{"formula": "MnAu4", "sg": "C2/m", "xc": "BEEF-vdW", "remark": "not the ground state", "calculated E_gap [eV]": 0.00}
{"formula": "Ca3Nb2O8", "sg": "C2/m", "xc": "r²SCAN", "calculated E_gap [eV]": 4.68}
{"formula": "Ba4SnSiSe8", "sg": "Pm", "xc": "r²SCAN", "average electron effective mass [mₑ]": 0.49}
{"formula": "PbGeO4", "sg": "I4_1md", "xc": "r²SCAN", "calculated density [g cm⁻³]": 8.165, "mean nearest-neighbour distance [Å]": 1.914, "length of lattice vector a [Å]": 6.681, "c [Å]": 6.266, "Pb-site bond length averaged over the 6 nearest neighbours [Å]": 2.137}